At the HSEsol level, Ti3AgTe6 (R-3) shows a calculated band gap of 0.0 eV. According to vdW-DF3-opt2, Rh2Zn (I4/mmm, #139) has a calculated band gap of 0.0 eV. According to PBEsol, the (10-10) surface of Y3PBi2 (P-3m1) (7.3 Å film) has a calculated band gap of 0.0 eV. At the r2SCAN level, the (11-20) surface of SrNi2Ge (R-3m) (4.1 Å film) shows a calculated band gap of 0.0 eV.